* Pt12MoMg3 (P4/mmm): r2SCAN meta-GGA theoretical electronic band gap Eg with SOC included 0.00 eV
* Sc3Y5Sb8 (R-3m): r2SCAN+rVV10 theoretical electronic band gap Eg with SOC included 0.00 eV
* AlPt4Sc2Si3 (P-4m2): r2SCAN meta-GGA theoretical electronic band gap Eg with SOC included 0.00 eV
* InPtNiZr (F-43m): r2SCAN meta-GGA theoretical electronic band gap Eg with SOC included 0.00 eV
* SnTaZr (I4/mmm): r2SCAN meta-GGA theoretical electronic band gap Eg with SOC included 0.00 eV
* Ni14TaTi (P4/mmm): r2SCAN meta-GGA theoretical electronic band gap Eg with SOC included 0.00 eV
* In2Hf3S6 (C2/m): HSE06 hybrid DFT theoretical electronic band gap Eg with SOC included 0.00 eV
* Li4FeSbTe2O12 (P1): HSE06 hybrid DFT theoretical electronic band gap Eg with SOC included 3.40 eV
* Sn3PdY (Cmmm): r2SCAN meta-GGA theoretical electronic band gap Eg with SOC included 0.00 eV
* InCaAs (P4/nmm): HSE06 hybrid DFT theoretical electronic band gap Eg with SOC included 0.00 eV
* Ca2RhPt3Sn4 (P-4m2): r2SCAN meta-GGA theoretical electronic band gap Eg with SOC included 0.00 eV
* GaIr2Mg3 (Fd-3m): r2SCAN meta-GGA theoretical electronic band gap Eg with SOC included 0.00 eV
* VMn2Te4 (C2/m): r2SCAN meta-GGA theoretical electronic band gap Eg with SOC included 0.00 eV
* Ir2RhHf (P4/mmm): r2SCAN meta-GGA theoretical electronic band gap Eg with SOC included 0.00 eV
* ScBi (P63/mmc): HSE06 hybrid DFT theoretical electronic band gap Eg with SOC included 0.00 eV
* NiLaSbH2 (P63/mmc): r2SCAN meta-GGA theoretical electronic band gap Eg with SOC included 0.00 eV